KSb2 (C2/m) | HSEsol | net magnetic moment μ: 0.00 Bohr magnetons per atom
CrLa2O2Br4 (P-1) | r2SCAN+U | net magnetic moment μ: 0.00 Bohr magnetons per atom
TiZr8 (P-62m) | r2SCAN | net magnetic moment μ: 0.00 Bohr magnetons per atom
ZnPt2Rh6W (P4/mmm) | r2SCAN | net magnetic moment μ: 0.00 Bohr magnetons per atom
CaBiO2Br (I4mm) | optB86b-vdW | net magnetic moment μ: 0.00 Bohr magnetons per atom
CoZn3 (Pm-3m) | r2SCAN | net magnetic moment μ: 0.00 Bohr magnetons per atom
AgHgTeCl (P4/nmm) | r2SCAN+rVV10 | net magnetic moment μ: 0.00 Bohr magnetons per atom
HfIn2F6 (P-3m1) | PBE | net magnetic moment μ: 0.00 Bohr magnetons per atom
ScNi2LiO4 (Cmmm) | r2SCAN+U | net magnetic moment μ: 0.00 Bohr magnetons per atom
GdLiO2 (R-3m) | PBE | net magnetic moment μ: 0.00 Bohr magnetons per atom
Na2KBN2 (I4/mmm) | PBE | net magnetic moment μ: 0.00 Bohr magnetons per atom
Li5CN3 (P-6m2) | r2SCAN | net magnetic moment μ: 0.00 Bohr magnetons per atom